Calculated properties

compound & symmetry & theory & remark & formation energy from the elements [eV per atom] & lab value \\
\hline
CoPd3Si4 & Pm & LDA & doubtful: it includes the strain energy of another functional's geometry & -0.6 & - \\
W$_{2}$MoReSe$_{8}$ & Pmm2, orthorhombic & LAK & doubtful: it includes the strain energy of another functional's geometry & -0.4 & - \\
Mg$_{2}$TlGa & F$\bar{4}$3m, cubic & PBEsol+D3(BJ)-ATM & - & 0.0 & - \\
Mn$_{6}$Os$_{7}$Ga$_{16}$ & Fm$\bar{3}$m, cubic & PBE & - & 0.0 & - \\
In$_{2}$GaAs$_{3}$ & P3m1, trigonal & PBE+D3 & - & -0.3 & - \\
AgCu2Al & F-43m & MACE-MPA-0 (machine-learned potential) & - & -0.1 & - \\
ordered PbS$_{0.5}$Se$_{0.5}$ & R3m, rhombohedral & PBE & - & -0.4 & - \\
ordered W$_{0.5}$Mo$_{0.5}$O$_{3}$ & Amm2, orthorhombic & PBEsol & - & -2.1 & - \\
ordered Hf$_{0.5}$Ti$_{0.5}$N & P4/nmm, tetragonal & PET-MAD-S 1.6 (machine-learned potential) & - & -1.9 & - \\
Na$_{9}$Ga$_{4}$ & Cmcm, orthorhombic & LDA & doubtful: it includes the strain energy of another functional's geometry & 0.0 & - \\
NiAs & Fm-3m & PET-OMat-S (machine-learned potential) & - & 0.0 & NiAs (hexagonal, P63/mmc): formation enthalpy -72 kJ/mol (298 K) \\
MgZn5O6 & P3m1 & SevenNet-l3i5 (machine-learned potential) & - & -1.6 & - \\
ZrWSi & P$\bar{6}$2m, hexagonal & PBEsol & - & -0.6 & - \\
HgBa$_{2}$CdO$_{4}$ & P4/mmm, tetragonal & rSCAN & doubtful: it includes the strain energy of another functional's geometry & -1.8 & - \\
Ba$_{2}$FeNiO$_{6}$ & P4/mmm, tetragonal & PBEsol & doubtful: it includes the strain energy of another functional's geometry & -1.8 & - \\
Hg$_{2}$Zn$_{6}$S$_{7}$Se & P3m1, trigonal & SevenNet-0 (machine-learned potential) & - & -0.6 & - \\